Simulation summary

When the tetragonal Pb2ZrTiO6 (110) [perovskite (100)]/cubic PtP2 (100) interface is calculated with r²SCAN+rVV10, the work per unit area to separate the interface into two free surfaces is 1.28 J/m², the minimum atom–atom distance between film and substrate is 1.64 angstrom and the interface dipole is -2.23 eV.

We ran hybrid DFT (HSE06) on the tetragonal CuGaTe2 (110)/tetragonal InGaAs2 (112) [zincblende (110)] heterojunction, lattice match 2 (remark: not checked against measurements) and found that its Ev(CuGaTe2) - Ev(InGaAs2) is 0.23 eV and its Ec(CuGaTe2) - Ec(InGaAs2) is 0.85 eV.

We ran r²SCAN+rVV10 with HSE06 band edges on the trigonal Ge2As2Te5 (0001)/orthorhombic CaH2 (001) heterojunction and found that its Ev(Ge2As2Te5) - Ev(CaH2) is 0.81 eV and its Ec(Ge2As2Te5) - Ec(CaH2) is -2.87 eV.

When 4H-SiC covered by a-B0.5Mg0.5O0.91N0.23 is calculated with dielectric-dependent PBE0 (remark: a learned potential made the glass), the calculated dielectric film band gap (Eg) is 6.876 eV.